DFT results

r2SCAN+rVV10 run on (101) face of α-cristobalite (SiO₂) bearing 4.9 single silanols (≡Si–OH) per square nanometre, reaction O-InMe2* + H → O-InMe(CH2)* + H2 (hydrogen abstraction by a radical; following O-H* + InMe3 → O-InMe2* + CH4; the grafted In is bonded to one O and one OH of the surface), cell area 1.63 nm² finished: position of the slab's highest filled level on the vacuum scale prior to the reaction step = -6.59 eV, pre-reaction slab LUMO (vs. vacuum) = -1.40 eV, surface-normal dipole of the simulation cell at the TS minus that of the surface before reaction (positive outwards) = -0.14 e Å
rev-vdW-DF2 run on SiH₂OH adsorbate on Mo(321) finished: q_Bader(ads) = -0.59 e, work function change upon adsorption at one adsorbate per 1.11 nm² = 0.19 eV, maximum harmonic vibrational wavenumber of the adsorbate = 3652 cm^-1
transition-state theory on PBE0-D3(BJ)//ωB97M-V run on gas-phase reaction WOBr4 + NH3 → WOBr3(NH2) + HBr (remark: not checked against measurements; the barrier from the reactants' complex may be much higher) finished: log10 k_eff (s⁻¹) per molecule at 100 Pa co-reactant pressure and 200 °C = -3.6, log10 k_eff (s⁻¹) per molecule at 100 Pa co-reactant pressure and 300 °C = -2.6, log10 k_eff (s⁻¹) per molecule at 100 Pa co-reactant pressure and 400 °C = -1.8
DD-PBE0 run on interstitial O in amorphous InGaZnO4, at a site where it rests at charge 0 as a peroxide ion, with O bonded to Ga at 1.88 Å, Zn at 2.07 Å, and O bonded to Zn at 2.00 Å, Zn at 2.22 Å, Fermi level at the conduction band minimum, against ½O2 (remark: a learned potential made the glass; not checked against measurements, and a related check on crystals missed; a single hole may be bound too weakly; one site in one model) finished: E_form, charge state -1 = 0.15 eV